{"formula": "substrate-free Hf0.5Zr0.5O2 film with a thickness of 8 cation layers, cut parallel to the (100) plane of the polar Pca21 crystal", "case": "polar direction c, Hf/Zr/Hf/Zr plane sequence, each surface loses 2 O per 26 Å² cell and gains 2 F per O lost", "xc": "r2SCAN+rVV10", "remark": "not checked against measurements", "mean bond length in cation layer 7 (counted from the polarization's positive face) [Å]": 2.142, "mean bond length in cation layer 8 (counted from the polarization's positive face) [Å]": 2.085}
{"formula": "Pbcn ZrO2 (101) slab in vacuum (7 cation layers)", "case": "orientation given in the axes of a 5.0 × 5.6 × 5.2 Å cell, both faces clean", "xc": "r2SCAN+rVV10", "remark": "not checked against measurements; the Pbcn crystal isn't quite a minimum", "mean bond length in cation layer 7 (counted from the face with the higher vacuum level) [Å]": 2.094}
{"formula": "substrate-free HfO2 film 16 cation layers thick, cut parallel to the (112) plane of the tetragonal P42/nmc crystal", "case": "3.6 x 3.6 x 5.2 Å reference cell for hkl, uncovered surfaces, symmetry kept fixed", "xc": "r2SCAN+rVV10", "remark": "not checked against measurements; keeps its phase only while its symmetry is held", "mean bond length in cation layer 7 (counted from the surface, mean of both faces) [Å]": 2.146, "mean bond length in cation layer 8 (counted from the surface, mean of both faces) [Å]": 2.144}